Simulation summary

| compound | space group | case | functional | remark | result |
|---|---|---|---|---|---|
| surface reaction H2O2* → OOH* + H* on the (111) face of iridium at an initial methylcyclopentadienyl (MeCp) coverage of 1.9 nm⁻² | - | slab cell with a surface area of 1.61 nm² | r2SCAN+rVV10//rev-vdW-DF2 | not checked against measurements; an adsorbed state may be short-lived | energy change of the surface reaction, each species adsorbed on its own -0.33 eV |
| trimethyl gallium adsorbed on the bare (110) facet of RuO2 | - | intact molecule, surface coverage 0.85 nm^-2 | r2SCAN+rVV10 | this method missed its lab check; the slab's magnetism is unchecked; the slab's magnetism is probably much exaggerated; at best metastable, as a reacted form is lower in r2SCAN+rVV10 | adsorption energy E_ads (negative = exothermic) -1.74 eV |
| amorphous In-Zn-O with In:Zn = 1:3 | - | O atom (bonded to 1 In and 3 Zn; 3.89 Å from the defect) at an O vacancy (charge +2; the missing O was bonded to 1 In and 3 Zn; nearest metals Zn at 2.3 Å, In at 2.3 Å, Zn at 2.6 Å, Zn at 2.7 Å and Zn at 2.7 Å) | HSE06 on r2SCAN geometries | such values missed their lab check; a learned potential made the glass | nuclear quadrupole coupling constant C_Q of ¹⁷O 1.37 MHz |
| aqueous cleavage of the Si-O bond of SiF3-OSO2OH (a cluster model of SiO2 in sulfuric acid) by F⁻ | - | second alternative to the lowest reaction path found, via an associative mechanism, 3 extra explicit waters, c(etchant) = 1 mol/L | PBE0-D3(BJ)/SMD//B3LYP-D4 | this method missed its lab check | Gibbs energy of activation at 25 °C taken as the largest increase from the reactants or any preceding minimum 27.3 kJ/mol |
| interstitially incorporated Na in amorphous Ni50Ta50 | - | initially placed in the largest voids and relaxed, averaged over sites | PBEsol on r2SCAN geometries | the same calculation in r2SCAN missed its lab check; a learned potential made the glass; single hops understate the barrier to diffusion | lowest single-hop migration barrier 1.73 eV |
| 3C-carborundum | F-43m | Au-for-Si substitution, most stable geometry for each charge state | DFT-HSE06 | the spin is unsure; not checked against measurements | defect level E(+1/0) − Ev, hydrostatic strain with ΔV/V₀ = -1.5% 0.581 eV; defect level E(+1/0) − Ev, hydrostatic strain with ΔV/V₀ = +1.5% 0.552 eV; (+1/0) transition level above the valence band maximum under -2% biaxial (001) in-plane strain, for the lowest-energy orientation 0.583 eV; (+1/0) transition level above the valence band maximum under +2% biaxial (001) in-plane strain, for the lowest-energy orientation 0.526 eV; ε(+1/0) − E_VBM for the lowest-energy orientation under [110] uniaxial stress at -1% strain 0.557 eV; ε(+1/0) − E_VBM for the lowest-energy orientation under [110] uniaxial stress at +1% strain 0.552 eV |
| elemental silicon | - | interstitial Fe atom adjacent to Au on a lattice site, charge +1, spin 1, about Cs symmetry, nucleus: Si with 4 Si at 2.35 to 2.41 Å and 1 Fe at 2.66 Å, 2.66 Å from the atom with the most spin | DD-PBE0 on HSE06 geometries | may be spin-contaminated; the isotropic part lacks core polarization | isotropic hyperfine constant a(²⁹Si) -5.70 MHz; b(²⁹Si) (A∥ = a + 2b) -1.83 MHz |
| pristine (0001) facet of hexagonal-phase La2O3 | - | F atom (in ClF; bonded to Cl) of reacted ClF3 (split into ClF (on La) and 2 × F (on La)), adsorbate coverage of 0.83 per nm² | r2SCAN on r2SCAN+rVV10 geometries | other products may be lower; a little less sure, as it converged slowly | Bader charge on F in the core-hole state, including the charge of the hole 0.06 e; Bader electron gain ΔN of the adsorbate in response to core ionization (overestimates the transferred charge) 0.54 |
| α-aluminum(III) oxide | - | interstitial H atom adjacent to a Hf-for-Al substitution, spin magnetic moments of 0 and 1 μB in charge states +2 and +1, respectively, metastable in charge state +2 | DFT-r2SCAN | one charge is never the lowest (negative U); the pair isn't bound at some charges | configuration coordinate displacement ΔQ for the +2/+1 transition 2.33 amu^½ Å; largest atomic displacement between the +2 and +1 charge states 1.11 Å |
| (CH3)2NNH2 adsorbed on Mo(110) precovered with 1.1 PhMe per nm² | - | slab cell with a surface area of 1.75 nm² | r2SCAN+rVV10//rev-vdW-DF2 | the same calculation in rev-vdW-DF2 missed its lab check on clean surfaces; the clean surface's cell may differ in width | ΔΔE_ads vs. clean surface (positive = weaker binding) 0.28 eV |
| one chlorine atom introduced into the amorphous Ti42C17N41 structure | - | mean of per-cell values, equilibrium occupation probability of 0.5 for the minimum-energy site, ideal gaseous Cl2 | RPBE on rescaled r2SCAN geometries | not checked against measurements; a site's energy may be too low, if the glass itself settled; a most stable site has a host atom moved to another place, and a lower one may have been missed; a learned potential made the glass | log₁₀(p/bar) of the gas at 25 °C -19.1; log₁₀(p/bar) of the gas at 100 °C -13.5; log₁₀(p/bar) of the gas at 400 °C -3.6 |
| CoH(PF3)4 on Co/Si-terminated CoSi(100) in the presence of preadsorbed chlorine (6.4 × 10¹⁴ atoms/cm²) | - | slab cell with a surface area of 1.56 nm² | RPBE//rev-vdW-DF2 | the same calculation in rev-vdW-DF2 missed its lab check on clean surfaces | E_ads (negative if bound) 0.34 eV; ΔΔE_ads vs. clean surface (positive = weaker binding) -0.24 eV |
| diffusion of the pair of substitutional S and a vacancy on Ru sites along the coincidence interface of RuAl(110) with Si-terminated 3C-SiC(111) | - | matched at 13:20 surface cells, rotated by 16.1°, SiC strained by 0.8% and -1.3% | DFT-r2SCAN | this method missed its lab check; an idealized interface | migration barrier along [001] 3.80 eV; migration barrier along [1-10] 3.80 eV |
| Al(Me-amd)(C2H5)2 on the Al/Rh-terminated RhAl(110) surface | - | Me-amd: N,N'-dimethylacetamidinate | detailed balance with unit sticking on r2SCAN+rVV10//rev-vdW-DF2 | the same calculation in rev-vdW-DF2 missed its lab check on binding energies | common logarithm of the desorption rate coefficient k_des in s⁻¹ at 200 °C -0.4 |
| amorphous In-Zn-O with In:Zn = 1:2 | - | Zn atom (bonded to 4 O; 3.38 Å from the defect) at an O vacancy holding one H (charge -1; as H on metal; the missing O was bonded to 5 Zn; nearest metals Zn at 1.8 Å, Zn at 1.9 Å, Zn at 2.1 Å, Zn at 2.2 Å and Zn at 2.3 Å) | HSE06 on r2SCAN geometries | such values missed their lab check; a learned potential made the glass; it may ionize in a larger cell; metals trap two of the electrons, and in HSE06 such forms are almost never as stable as charge +1; the sign means little, as η is near 1 | electric quadrupole interaction constant C_Q(⁶⁷Zn) -13.2 MHz |
| clean Al(100) + 12.6 Cl/nm² | - | recoil ejection of AlCl from the surface, kick along the outward normal to the group fragment of 1 Al and 1 Cl as a whole with ligands that it shared with its neighbours, which has 4 Al-Al and 1 Cl-Al bonds to the surface and whose Al lies 3.74 Å below the highest atom, 1.27 nm² cell at 0 K | DFT-r2SCAN | this method missed its lab check on differences between elements' cohesive energies | frozen-atom removal energy (to take neutral fragment of 1 Al and 1 Cl far away with every atom frozen) 3.79 eV |